Si on Hf's site next to Sr on Hf's site in HfO2 [Pca21] was studied in r²SCAN, where its pair binding energy for $\mathrm{Si_{Hf}}^{0}$ + $\mathrm{Sr_{Hf}}^{2-}$ -> ($\mathrm{Si_{Hf}}$–$\mathrm{Sr_{Hf}}$)$^{2-}$ (energy cost of separating the pair) equals 0.87 eV.